{"formula": "the reaction CH3CH(CH3)OH* → CH3CH(CH2)OH* + H* on Ir(111)", "xc": "rev-vdW-DF2", "transition-state C–H bond length for the bond being broken [Å]": 1.45, "magnitude of the imaginary vibrational wavenumber at the saddle point, slab kept rigid [cm^-1]": 801, "net charge on the adsorbate at the saddle point (Bader partitioning) [e]": 0.12, "zero-point energy contribution to the forward activation barrier [eV]": -0.13}